First-principles data

According to RPBE, interstitial F at the (011) twin boundary in C54 TiSi2 (0.88 solute atoms per nm², with a the shortest axis and c the longest) (remark: not checked against measurements) has an E_seg (best site, relative to the matching site in bulk TiSi₂, negative if bound) of -1.12 eV.